formula & symmetry & case & theory & result \\
\hline
W3VCs2O12 & R-3m & - & r²SCAN+U & energy above the hull (EAH) 9 meV per atom; density ρ 6.57 g/cm^3 \\
Sn5Mg3 & P4/mmm & Mössbauer signal from 119Sn nuclei & DFT-r2SCAN & ⟨δ⟩ relative to CaSnO3 or SnO2 2.68 mm/s \\